Simulation summary

Compound; Space group; Functional; ΔH_f [eV atom⁻¹]; measured
SrCO3; Ama2; r2SCAN meta-GGA; -2.39; SrCO3 (Pnma): formation enthalpy = -1218.4 kJ/mol (298 K)
YRh₆Si₄; P6̄m2; r2SCAN meta-GGA; -1.05; -
Bi₂TeO₄Br₂; I4/mmm; r²SCAN+rVV10; -1.09; -
Na₅SnSb₄; P4/m; DFT (PBE); -0.30; -
Rb2ZnH4; Pnma; r2SCAN meta-GGA; -0.33; -
YGeTe4; Cmcm; r²SCAN+D4; -0.69; -
CsZnInTe3; Pmn21; r2SCAN meta-GGA; -0.71; -
CsAc(CO3)2; C2/c; r2SCAN meta-GGA; -2.31; -